Computed values

hydroxylated (-111) surface of monoclinic HfO2 with 2.3 terminal and 2.3 bridging OH groups per nm², surface Hf atom (bonded to 6 O, and to F of the adsorbate; 1.8 Å below the adsorbate-free surface's top heavy atom) beside intact adsorbed XeF2, 0.76 nm⁻² coverage | HSE06 ΔSCF on r2SCAN+rVV10 geometries (remark: its lab check passed, but had no case like this; at best metastable, as a reacted form is lower; less sure for a transition metal in a compound) | Hf 4f7/2 binding energy shift relative to the substrate peak: 0.25 eV